Computed values

## β-WO3 in Pbcn
GW (G0W0@r2SCAN) results
computed energy band gap: 3.13 eV
measured: WO3 (P21/c): band gap = 2.76 eV

## distorted-rutile NbO2 in I4_1/a
HSE06 results
computed energy band gap: 1.50 eV
measured: band gap = 0.88 eV